DFT results

Formula, Space group, Case, Functional, Full-core-hole (FCH) C 1s photoabsorption cross section at the lowest-energy peak [Mb]
Sc₄TaC₄, No. 12, "element: C, hole: whole", "r2SCAN, with a whole hole", 2.132